Computed values

As measured, As2GaK2Na (Ibam) has a density of 3.25 g/cm³ (X-ray density). When As2GaK2Na [Ibam] is calculated with r2SCAN+rVV10, the theoretical density is 3.31 g/cm^3, the energy above the convex hull of competing phases is -48 meV atom⁻¹ and the E_coh per atom is 2.67 eV per atom. We ran r²SCAN on Bi2CoTi4 [I4/mcm] and found that its average volume per atom is 19 A^3/atom. We ran r2SCAN+rVV10 on KVOF3 [Aea2] and found that its ΔE_f is -3.1 eV per atom. When GeN2Na2 [C2/c] is calculated with r2SCAN+rVV10, the magnetization M is 0.0 Bohr magnetons per atom.